DFT results

r²SCAN+rVV10 gives monoclinic AgIrCl6 (C2) a mean phonon frequency ⟨ω⟩ for Ag atoms of 108 1/cm, a mean phonon frequency ⟨ω⟩ for Ir atoms of 144 1/cm and a mean phonon frequency ⟨ω⟩ for Cl atoms of 194 1/cm. r²SCAN gives tetragonal ZnInGaS4 (I-4) a mean phonon frequency ⟨ω⟩ for Zn atoms of 145 1/cm, a mean phonon frequency ⟨ω⟩ for In atoms of 127 1/cm, a mean phonon frequency ⟨ω⟩ for Ga atoms of 184 1/cm and a mean phonon frequency ⟨ω⟩ for S atoms of 260 1/cm. r²SCAN predicts that cubic NaNiH3 (Pm-3m) has a mean phonon frequency ⟨ω⟩ for Na atoms of 208 1/cm, a mean phonon frequency ⟨ω⟩ for Ni atoms of 209 1/cm and a mean phonon frequency ⟨ω⟩ for H atoms of 1022 1/cm. r²SCAN predicts that monoclinic Mg5CdS6 (C2/m) has a mean phonon frequency ⟨ω⟩ for Mg atoms of 216 1/cm, a mean phonon frequency ⟨ω⟩ for Cd atoms of 101 1/cm and a mean phonon frequency ⟨ω⟩ for S atoms of 225 1/cm. r²SCAN+rVV10 predicts that C26H20CoN10S2 (C2/m) has a mean phonon frequency ⟨ω⟩ for Co atoms of 197 1/cm, a mean phonon frequency ⟨ω⟩ for C atoms of 857 1/cm, a mean phonon frequency ⟨ω⟩ for N atoms of 745 1/cm, a mean phonon frequency ⟨ω⟩ for H atoms of 1643 1/cm and a mean phonon frequency ⟨ω⟩ for S atoms of 205 1/cm. r²SCAN+U gives MgFeCrO4 (Imma) a mean phonon frequency ⟨ω⟩ for Mg atoms of 346 1/cm, a mean phonon frequency ⟨ω⟩ for Fe atoms of 248 1/cm, a mean phonon frequency ⟨ω⟩ for Cr atoms of 315 1/cm and a mean phonon frequency ⟨ω⟩ for O atoms of 463 1/cm. r²SCAN+U gives monoclinic CrSnF4 (C2/c) a mean phonon frequency ⟨ω⟩ for Cr atoms of 234 1/cm, a mean phonon frequency ⟨ω⟩ for Sn atoms of 117 1/cm and a mean phonon frequency ⟨ω⟩ for F atoms of 263 1/cm. r²SCAN predicts that orthorhombic ZrFeSi (Pnma) has a mean phonon frequency ⟨ω⟩ for Zr atoms of 182 1/cm, a mean phonon frequency ⟨ω⟩ for Fe atoms of 202 1/cm and a mean phonon frequency ⟨ω⟩ for Si atoms of 332 1/cm. r²SCAN+rVV10 predicts that orthorhombic YB (Cmcm) has a mean phonon frequency ⟨ω⟩ for Y atoms of 143 1/cm and a mean phonon frequency ⟨ω⟩ for B atoms of 530 1/cm. r²SCAN+U gives rhombohedral Ba3Mn2IrO9 (R-3m) a mean phonon frequency ⟨ω⟩ for Ba atoms of 99 1/cm, a mean phonon frequency ⟨ω⟩ for Mn atoms of 308 1/cm, a mean phonon frequency ⟨ω⟩ for Ir atoms of 179 1/cm and a mean phonon frequency ⟨ω⟩ for O atoms of 396 1/cm. r²SCAN gives orthorhombic Zr3ZnN (Cmcm) a mean phonon frequency ⟨ω⟩ for Zr atoms of 174 1/cm, a mean phonon frequency ⟨ω⟩ for Zn atoms of 153 1/cm and a mean phonon frequency ⟨ω⟩ for N atoms of 469 1/cm. r²SCAN predicts that hexagonal Ca3FeN3 (P6_3/m) has a mean phonon frequency ⟨ω⟩ for Ca atoms of 202 1/cm, a mean phonon frequency ⟨ω⟩ for Fe atoms of 294 1/cm and a mean phonon frequency ⟨ω⟩ for N atoms of 404 1/cm. r²SCAN gives tetragonal CeNi2As2 (P4/nmm) a mean phonon frequency ⟨ω⟩ for Ce atoms of 109 1/cm, a mean phonon frequency ⟨ω⟩ for Ni atoms of 158 1/cm and a mean phonon frequency ⟨ω⟩ for As atoms of 175 1/cm. r²SCAN+rVV10 gives monoclinic Sn2Te5 (C2/m) a mean phonon frequency ⟨ω⟩ for Sn atoms of 96 1/cm and a mean phonon frequency ⟨ω⟩ for Te atoms of 87 1/cm. r²SCAN+U+rVV10 gives orthorhombic CrOCl (Pmmn) a mean phonon frequency ⟨ω⟩ for Cr atoms of 302 1/cm, a mean phonon frequency ⟨ω⟩ for O atoms of 495 1/cm and a mean phonon frequency ⟨ω⟩ for Cl atoms of 210 1/cm. r²SCAN gives monoclinic Ca2ScTaO6 (P2_1/m) a mean phonon frequency ⟨ω⟩ for Ca atoms of 208 1/cm, a mean phonon frequency ⟨ω⟩ for Sc atoms of 293 1/cm, a mean phonon frequency ⟨ω⟩ for Ta atoms of 179 1/cm and a mean phonon frequency ⟨ω⟩ for O atoms of 418 1/cm. r²SCAN predicts that ZnBeSe2 (Pmn21) has a mean phonon frequency ⟨ω⟩ for Zn atoms of 154 1/cm, a mean phonon frequency ⟨ω⟩ for Be atoms of 447 1/cm and a mean phonon frequency ⟨ω⟩ for Se atoms of 167 1/cm. r²SCAN gives orthorhombic CaRuO4 (Pbcn) a mean phonon frequency ⟨ω⟩ for Ca atoms of 198 1/cm, a mean phonon frequency ⟨ω⟩ for Ru atoms of 252 1/cm and a mean phonon frequency ⟨ω⟩ for O atoms of 425 1/cm. r²SCAN+rVV10 predicts that CdCl2-type CdBr2 has a mean phonon frequency ⟨ω⟩ for Cd atoms of 95 1/cm and a mean phonon frequency ⟨ω⟩ for Br atoms of 108 1/cm. r²SCAN+rVV10 predicts that Ba2GaAsO (P21/m) has a mean phonon frequency ⟨ω⟩ for Ba atoms of 88 1/cm, a mean phonon frequency ⟨ω⟩ for Ga atoms of 147 1/cm, a mean phonon frequency ⟨ω⟩ for As atoms of 116 1/cm and a mean phonon frequency ⟨ω⟩ for O atoms of 325 1/cm. r²SCAN+rVV10 gives tetragonal Sr2CuO2I2 (I4/mmm) a mean phonon frequency ⟨ω⟩ for Sr atoms of 137 1/cm, a mean phonon frequency ⟨ω⟩ for Cu atoms of 191 1/cm, a mean phonon frequency ⟨ω⟩ for O atoms of 338 1/cm and a mean phonon frequency ⟨ω⟩ for I atoms of 83 1/cm. r²SCAN gives orthorhombic NbRhSi (Pnma) a mean phonon frequency ⟨ω⟩ for Nb atoms of 180 1/cm, a mean phonon frequency ⟨ω⟩ for Rh atoms of 186 1/cm and a mean phonon frequency ⟨ω⟩ for Si atoms of 359 1/cm. r²SCAN+rVV10 predicts that monoclinic GeSeS (P2_1/c) has a mean phonon frequency ⟨ω⟩ for Ge atoms of 206 1/cm, a mean phonon frequency ⟨ω⟩ for Se atoms of 141 1/cm and a mean phonon frequency ⟨ω⟩ for S atoms of 250 1/cm. r²SCAN+rVV10 gives Ge2SeS (R3m) a mean phonon frequency ⟨ω⟩ for Ge atoms of 136 1/cm, a mean phonon frequency ⟨ω⟩ for Se atoms of 142 1/cm and a mean phonon frequency ⟨ω⟩ for S atoms of 215 1/cm. r²SCAN predicts that tetragonal ordered Ba0.8Sr0.2F2 (I4/m) has a mean phonon frequency ⟨ω⟩ for Ba atoms of 110 1/cm, a mean phonon frequency ⟨ω⟩ for Sr atoms of 136 1/cm and a mean phonon frequency ⟨ω⟩ for F atoms of 223 1/cm. r²SCAN+U gives monoclinic K4Fe2O5 (P2_1/c) a mean phonon frequency ⟨ω⟩ for K atoms of 140 1/cm, a mean phonon frequency ⟨ω⟩ for Fe atoms of 272 1/cm and a mean phonon frequency ⟨ω⟩ for O atoms of 364 1/cm. r²SCAN+rVV10 predicts that C2H8B2F6LiNO (Cmcm) has a mean phonon frequency ⟨ω⟩ for F atoms of 360 1/cm. r²SCAN predicts that Pb2(BO3)F (P63/m) has a mean phonon frequency ⟨ω⟩ for Pb atoms of 85 1/cm, a mean phonon frequency ⟨ω⟩ for B atoms of 875 1/cm, a mean phonon frequency ⟨ω⟩ for O atoms of 454 1/cm and a mean phonon frequency ⟨ω⟩ for F atoms of 168 1/cm. r²SCAN gives tetragonal SrAu2Ge2 (I4/mmm) a mean phonon frequency ⟨ω⟩ for Sr atoms of 106 1/cm, a mean phonon frequency ⟨ω⟩ for Au atoms of 60 1/cm and a mean phonon frequency ⟨ω⟩ for Ge atoms of 147 1/cm. r²SCAN predicts that monoclinic CuBSeS (Cc) has a mean phonon frequency ⟨ω⟩ for Cu atoms of 136 1/cm, a mean phonon frequency ⟨ω⟩ for B atoms of 541 1/cm, a mean phonon frequency ⟨ω⟩ for Se atoms of 192 1/cm and a mean phonon frequency ⟨ω⟩ for S atoms of 325 1/cm. r²SCAN gives monoclinic MnV2Se2S2 (C2/m) a mean phonon frequency ⟨ω⟩ for Mn atoms of 131 1/cm, a mean phonon frequency ⟨ω⟩ for V atoms of 217 1/cm, a mean phonon frequency ⟨ω⟩ for Se atoms of 164 1/cm and a mean phonon frequency ⟨ω⟩ for S atoms of 240 1/cm. r²SCAN+rVV10 predicts that hexagonal CrVS4 (P-6m2) has a mean phonon frequency ⟨ω⟩ for Cr atoms of 276 1/cm, a mean phonon frequency ⟨ω⟩ for V atoms of 278 1/cm and a mean phonon frequency ⟨ω⟩ for S atoms of 280 1/cm.